Computed values

Within HISS, CaNi<sub>2</sub>Ga(10-10) (P6<sub>3</sub>/mmc, hexagonal) (10.6 Å thin film) (remark: doubtful) is found to have a DOS near E<sub>F</sub> (about ±0.2 eV) of 0.572 states/eV per atom.

The (100) surface of Sc2HfGe2 (P4/mbm) (7.1 Å film) was studied in r2SCAN+SOC, where its DOS near E<sub>F</sub> (about ±0.2 eV) equals 1.343 states/eV per atom.

beta-FeB(001) (7.9 Å thin film) was studied in DFT (LDA), where its DOS near E<sub>F</sub> (about ±0.2 eV) equals 0.721 states/eV per atom, its spin polarization near the Fermi level equals -50.23 % and its maximum local spin moment equals 1.865 μB.

Within DFT-PBEsol, Au<sub>5</sub>Ag(10-10) (P-62m, hexagonal) (12.9 Å thin film) (remark: doubtful) is found to have a DOS near E<sub>F</sub> (about ±0.2 eV) of 0.264 states/eV per atom.

Within DFT-PBEsol, K<sub>2</sub>NbCl<sub>2</sub>Br<sub>4</sub> (C2/m, monoclinic) is found to have a DOS near E<sub>F</sub> (about ±0.2 eV) of 1.001 states/eV per atom.

PrCoGe(100) (P4/nmm, tetragonal) (4.1 Å thin film) was studied in PBEsol+SOC, where its DOS near E<sub>F</sub> (about ±0.2 eV) equals 2.635 states/eV per atom, its maximum local spin moment equals 1.958 μB and its largest orbital moment magnitude on any atom equals 1.473 μB.

Within DFT-HSE06, Ti<sub>3</sub>Co<sub>2</sub>Al<sub>3</sub>(10-10) (P-62m, hexagonal) (11.6 Å thin film) is found to have a DOS near E<sub>F</sub> (about ±0.2 eV) of 0.533 states/eV per atom.

Nb3Se2 (I4/mmm) was studied in TM, where its DOS near E<sub>F</sub> (about ±0.2 eV) equals 0.428 states/eV per atom.